Computed values

crystal	symmetry	system	theory	remark	result
ordered Al0.75In0.25	#221	-	DFT-LDA	-	DOS near E_F (about ±0.2 eV) 0.438 states/eV per atom; average Fermi velocity 12.37 10⁵ m/s
ScMo2Cr	#10	-2% equibiaxial strain in (100)	DFT (PBEsol)	-	DOS near E_F (about ±0.2 eV) 1.063 states/eV per atom; average Fermi velocity 3.517 10⁵ m/s; strain energy E_s 9.362 meV atom⁻¹; average of the two in-plane principal stresses (tension taken as positive) -4.880 GPa
VSn2Se6	#164	-	DFT (PBEsol)	-	DOS near E_F (about ±0.2 eV) 0.388 states/eV per atom; spin polarization P close to the Fermi level 67.50 %; maximum local spin moment 1.389 Bohr magnetons
AuGaSeTe	#160	+0.5% equibiaxial strain in (0001)	AM05	-	DOS near E_F (about ±0.2 eV) 0.176 states/eV per atom; average Fermi velocity 3.380 10⁵ m/s; strain energy E_s 0.477 meV atom⁻¹; average of the two in-plane principal stresses (tension taken as positive) 0.551 GPa
B2NSb	#35	-	rSCAN	-	DOS near E_F (about ±0.2 eV) 0.221 states/eV per atom; average Fermi velocity 6.884 10⁵ m/s
MoCoGe	P-62m	on the lattice of TiCoGe	DFT-LDA	-	DOS near E_F (about ±0.2 eV) 1.434 states/eV per atom; spin polarization P close to the Fermi level -6.78 %; maximum local spin moment 0.200 Bohr magnetons
Li2FeNiO4	I-4m2	-0.8% biaxial strain in the (110) plane	vdW-DF-cx	-	DOS near E_F (about ±0.2 eV) 0.621 states/eV per atom; spin polarization P close to the Fermi level -50.68 %; maximum local spin moment 2.705 Bohr magnetons
W4MoCAs4	P3m1	-0.75% biaxial strain in the (11-20) plane	DFT (PBEsol)	-	DOS near E_F (about ±0.2 eV) 0.458 states/eV per atom; strain energy E_s 2.418 meV atom⁻¹; average of the two in-plane principal stresses (tension taken as positive) -3.507 GPa
Si2CGe	#160	+1% axial strain in the [0001] direction	r²SCAN+D3(BJ)	-	DOS near E_F (about ±0.2 eV) 0.207 states/eV per atom
In3O4Br	#123	external pressure of 16 GPa	PBE+D3(BJ)	doubtful	DOS near E_F (about ±0.2 eV) 0.274 states/eV per atom
PbSi2CGe2	#44	lattice parameters set to SnSi2CGe2 values	SCAN	-	DOS near E_F (about ±0.2 eV) 0.017 states/eV per atom
ThSb2	#129	-	DFT (PBEsol)	-	DOS near E_F (about ±0.2 eV) 0.391 states/eV per atom
LaGa2	#191	-	PBE+D3	doubtful	DOS near E_F (about ±0.2 eV) 0.499 states/eV per atom; average Fermi velocity 5.139 10⁵ m/s
MgAuSn	#216	lattice parameters set to MgCuSn values	PW91	-	DOS near E_F (about ±0.2 eV) 0.323 states/eV per atom; average Fermi velocity 10.52 10⁵ m/s
ordered InAs0.5Sb0.5	#25	-	WC	-	DOS near E_F (about ±0.2 eV) 0.397 states/eV per atom
NbSe2	-	sheet	DFT (PBE)	-	DOS near E_F (about ±0.2 eV) 0.878 states/eV per atom
KScRu2O6	#38	-	r2SCAN meta-GGA	-	DOS near E_F (about ±0.2 eV) 0.343 states/eV per atom; spin polarization P close to the Fermi level -59.98 %; maximum local spin moment 1.410 Bohr magnetons
ZnIn2	#140	+2.4% axial strain in the [001] direction	PBE+D3(BJ)	-	DOS near E_F (about ±0.2 eV) 0.400 states/eV per atom
TaNb2C3	P-3m1	-	MS2	-	DOS near E_F (about ±0.2 eV) 0.308 states/eV per atom
ordered Zr0.5Ti0.5Se2	#10	-1.2% equibiaxial strain in (100)	r²SCAN+D3(BJ)	doubtful	DOS near E_F (about ±0.2 eV) 0.094 states/eV per atom
AlBP2	#164	-	DFT-LDA	-	DOS near E_F (about ±0.2 eV) 0.302 states/eV per atom
rock-salt YSb	-	-	DFT-LDA	-	DOS near E_F (about ±0.2 eV) 0.146 states/eV per atom
VMnP	#129	+3% equibiaxial strain in (110)	DFT (PBEsol)	doubtful	DOS near E_F (about ±0.2 eV) 0.837 states/eV per atom; spin polarization P close to the Fermi level -24.85 %; maximum local spin moment 1.624 Bohr magnetons
L12 AuCu3	Pm-3m	-	DFT (PBE)	-	DOS near E_F (about ±0.2 eV) 0.313 states/eV per atom; average Fermi velocity 8.536 10⁵ m/s
TaNbS5	Pm	-	r²SCAN+rVV10	-	DOS near E_F (about ±0.2 eV) 0.531 states/eV per atom
Ni3Sn2Bi2	#12	+1.5% equibiaxial strain in (001)	DFT (PBEsol)	-	DOS near E_F (about ±0.2 eV) 0.469 states/eV per atom; strain energy E_s 3.590 meV atom⁻¹; average of the two in-plane principal stresses (tension taken as positive) 2.043 GPa
Ta2VN3	P-6	-0.8% uniaxial strain along [1-100]	DFT (PBEsol)	doubtful	DOS near E_F (about ±0.2 eV) 0.187 states/eV per atom
MoAg	#65	-	SCAN	-	DOS near E_F (about ±0.2 eV) 0.642 states/eV per atom
In3AuSn	#8	-	DFT (PBEsol)	-	DOS near E_F (about ±0.2 eV) 0.408 states/eV per atom
MoN	#194	-1% equibiaxial strain in (0001)	DFT (PBEsol)	-	DOS near E_F (about ±0.2 eV) 0.366 states/eV per atom; strain energy E_s 4.668 meV atom⁻¹; average of the two in-plane principal stresses (tension taken as positive) -7.824 GPa
BaSi2	P6/mmm	+1% uniaxial strain along [1-100]	DFT (PBEsol)	-	DOS near E_F (about ±0.2 eV) 0.573 states/eV per atom; strain energy E_s 0.271 meV atom⁻¹; uniaxial normal stress (compression negative) 0.238 GPa
B2 TiCo	-	-	DFT-LDA	-	DOS near E_F (about ±0.2 eV) 1.331 states/eV per atom; average Fermi velocity 3.236 10⁵ m/s; maximum local spin moment 0.000 Bohr magnetons